{"compound": "the second intermediate in the aqueous cleavage of the Si-Si bond of SiH(SiH3)(OH)-SiH3 (a cluster model of silicon) by NH2O⁻", "system": "3 further explicit waters, etchant at 1 mol/L, associative path; at this point: with the bond broken and a new group on the center", "method": "ωB97M-V/SMD//B3LYP-D4", "IAO charge on the central Si atom [e]": 1.20, "intrinsic atomic orbital (IAO) charge of the departing silicon [e]": -0.25}
{"compound": "the third transition state in the aqueous cleavage of the Si-Si bond of SiF-Si across the dimer of a nine-atom cage cut from Si(100) and capped with H (a cluster model of silicon) by water", "system": "3 further explicit waters, in pure water, associative path; at this point: 2 H transfers", "method": "ωB97M-V/SMD//B3LYP-D4", "IAO charge on the central Si atom [e]": 1.13, "intrinsic atomic orbital (IAO) charge of the departing silicon [e]": -0.23}
{"compound": "the third transition state in the aqueous cleavage of the Si-Si bond of Si(OH)2-Si on an edge of a ten-atom cage cut from silicon and capped with H, as on a (100) face (a cluster model of silicon) by NH2O⁻", "system": "3 further explicit waters, etchant at 1 mol/L, associative path; at this point: H transfer", "method": "ωB97M-V/SMD//B3LYP-D4", "IAO charge on the central Si atom [e]": 1.53, "intrinsic atomic orbital (IAO) charge of the departing silicon [e]": -0.16}
{"compound": "second intermediate in the aqueous cleavage of the Si-Si bond of SiHF2-SiH3 (a cluster model of silicon) by water (helped by NH3)", "system": "3 further explicit waters, etchant at 1 mol/L, associative path; at this point: with the bond broken and a new group on the center", "method": "ωB97M-V/SMD//B3LYP-D4", "IAO charge on the central Si atom [e]": 1.79, "intrinsic atomic orbital (IAO) charge of the departing silicon [e]": -0.30, "Wiberg bond index (WBI) for the new Si-O bond": 0.83}